| Crystal | Space group | System | Method | Remark | Result |
|---|---|---|---|---|---|
| diamond cubic Si | Fd-3m | Co migration by the interstitial mechanism, path: the lowest for long-range travel, charge 0 | HSE06 | a rival form or path lies close; the same calculation in r2SCAN missed its lab check | activation volume for migration (positive when the barrier increases with pressure) 4.2 Å3; lowest slope of migration energy vs. tensile biaxial strain in the (001) plane among hop orientations -44 meV/%; rate of change of the diffusion barrier with equibiaxial tensile strain in the (001) plane, highest value over orientations -26 meV/%; min. dE_m/dε over orientations (uniaxial stress ∥ [110], tensile ε > 0) -27 meV/%; largest (most positive) strain coefficient of the migration energy among orientations, under uniaxial tension along [110] -6 meV/% |
| Sn substituting for Si at the (112)[1-10] symmetric tilt grain boundary in C11b MoSi2 | - | one solute atom per 0.82 nm² | RPBE | not checked against measurements; the solute relaxes over 1 Å off that site | solute binding energy at the most stable site relative to a substitutional site in bulk MoSi2, negative if bound -0.87 eV |
| wurtzite ZnO | P63mc | Ce on Zn's site | HSE06 | - | minimum Ce–O interatomic distance in charge state +2 2.09 angstrom; Δr(Ce) from the lattice site, q = +2 0.14 angstrom; minimum Ce–O interatomic distance in charge state +1 2.20 angstrom; Δr(Ce) from the lattice site, q = +1 0.06 angstrom |
| HCHO adsorbed on Al/Co-terminated CoAl(110) | - | - | rev-vdW-DF2 | - | d(C_ads–Co_surf), shortest 2.01 angstrom; d(C_ads–Al_surf), shortest 2.51 angstrom; d(H_ads–Co_surf), shortest 1.64 angstrom; d(O_ads–Al_surf), shortest 1.92 angstrom; d(O_ads–Co_surf), shortest 2.01 angstrom; maximum C-H bond length within the adsorbate 1.23 angstrom |
| bare W(110) | - | tris(dimethylamino)(methyl)silane adsorbed, 1.13 nm² cell | transition-state theory on r2SCAN+rVV10 | - | Arrhenius activation energy of molecular desorption at 250 °C 1.91 eV; log10 of the pre-exponential for desorption of the adsorbed molecule without reaction, in s⁻¹, at 250 °C 21.8; log10 of the rate constant for non-dissociative desorption in s⁻¹ at 150 °C -0.9; log10 of the rate constant for non-dissociative desorption in s⁻¹ at 250 °C 3.4; log10 of the rate constant for non-dissociative desorption in s⁻¹ at 350 °C 6.4; log10 of the rate constant for non-dissociative desorption in s⁻¹ at 450 °C 8.5 |
| sapphire (aluminum(III) oxide) | - | Si-on-Al substitution, lowest-energy structure taken separately for each charge | DD-r2SCAN | not checked against measurements | (+1/−1) transition level above the valence band 8.44 eV; dε(+1/-1)/dP, referenced to the VBM 36 meV/GPa; d[EC − ε(+1/-1)]/dP 14 meV/GPa |
| O vacancy holding one H in amorphous In-Zn oxide (In:Zn = 1:2) | - | - | r2SCAN | a learned potential made the glass; not checked against measurements; in r2SCAN it would probably ionise first at some sites | site-to-site spread (SD) of the lowest single-jump barrier, metal-site H to OH, q = +1 0.46 eV; σ(Ea,min) over sites for a single metal-to-metal H hop, q = +1 0.67 eV |
| amorphous HfO2/amorphous In3GaZn2O8 heterostructure | - | Zn atom (bonded to 4 O at 1.96 to 2.02 Å; 2.2 Å from the defect's centre; 1.5 Å into the amorphous In3GaZn2O8 from the interface) at an O vacancy (charge +2; 1.6 Å into the amorphous In3GaZn2O8 from the interface) in a stack | HSE06 ΔSCF | atoms' shifts narrowly missed their lab check; one small model of the interface; includes a wider rearrangement of the stack | Zn 2p binding energy shift with respect to the same atom without the defect 0.77 eV |